Calculated properties

Hf in place of Ni at the interface of NiSi(100) on Si(111), 1.3×10¹⁴ per cm² | r2SCAN meta-GGA (remark: another sort of site lies lower; an idealized interface; this method failed its lab check) | electron barrier: 0.36 eV | hole barrier: 0.41 eV
hexagonal nickel arsenide (10$\bar{1}$0)/corundum-type Mg$_4$Nb$_2$O$_9$(0001) contact | r²SCAN+rVV10 with HSE06 band edges (remark: this method failed a lab check: a barrier's change between two metals on one substrate) | electron barrier: 3.69 eV | hole barrier: 1.55 eV
MoNi4 on AlGaAs2(001) | r²SCAN with HSE06 band edges (remark: this method failed its lab check) | electron barrier: 0.92 eV | hole barrier: 0.82 eV
Td-MoTe$_2$/molybdenum disulfide monolayer contact | r²SCAN+rVV10 with HSE06 band edges (remark: this method failed a lab check: a barrier's change between two contacts, against spectra) | electron barrier: 0.618 eV | hole barrier: 1.46 eV
amorphous Al0.5Hf0.5O1.5N0.17 on GaN | r²SCAN with hybrid band edges (remark: a learned potential made the glass; this method failed a lab check: barrier for electrons) | electron barrier: 2.124 eV
Nb2AlC on c-BN(001) | r²SCAN with HSE06 band edges (remark: this method failed its lab check) | electron barrier: 2.00 eV | hole barrier: 3.78 eV
orthorhombic BaPd(010)/tetragonal InGaP$_2$(001) [zincblende (100)] contact | r²SCAN+rVV10 with HSE06 band edges (remark: this method failed a lab check: a barrier's change between two metals on one substrate) | electron barrier: 1.24 eV | hole barrier: 0.54 eV
CuAu(101) on BaO(001) (rock salt structure) | r²SCAN+rVV10 with HSE06 band edges | electron barrier: 1.93 eV
germanium(110) contacted by Zr$_3$Si$_2$ | r²SCAN with HSE06 band edges | electron barrier: 0.57 eV | hole barrier: 0.08 eV
P63/mmc WB2(0001) on Pmc21 InGaN2(100) [wurtzite (11-20)] | r²SCAN+rVV10 with HSE06 band edges (remark: this method failed a lab check: a barrier's change between two metals on one substrate) | electron barrier: -0.16 eV | hole barrier: 1.75 eV
InAlAs$_2$(001) contacted by Y$_5$Si$_3$ | r²SCAN with HSE06 band edges (remark: this method failed its lab check) | electron barrier: 0.35 eV | hole barrier: 1.01 eV
silicon(111) contacted by iridium monosilicide, with Mg segregated at the interface | r²SCAN with HSE06 band edges (remark: this method failed its lab check) | electron barrier: 0.71 eV | hole barrier: 0.41 eV
α-cristobalite-type silica(001) with a thallium(0001) overlayer | r²SCAN+rVV10 with HSE06 band edges | electron barrier: 3.07 eV
zinc blende-type silicon carbide (110) with an indium(101) overlayer | r²SCAN+rVV10 with HSE06 band edges | electron barrier: 0.63 eV; vs measured: In on SiC (6H): Schottky barrier for electrons = 0.84 eV (300 K, n-type, I-V)
Pm-3m YAg(110) on F-43m GaN(110) | r²SCAN+rVV10 with HSE06 band edges (remark: this method failed a lab check: a barrier's change between two metals on one substrate) | electron barrier: 0.84 eV | hole barrier: 2.16 eV
rhodium(111)/gallium selenide monolayer contact | r²SCAN+rVV10 with HSE06 band edges (remark: this method failed a lab check: a barrier's change between two contacts, against spectra) | electron barrier: 1.096 eV | hole barrier: 1.892 eV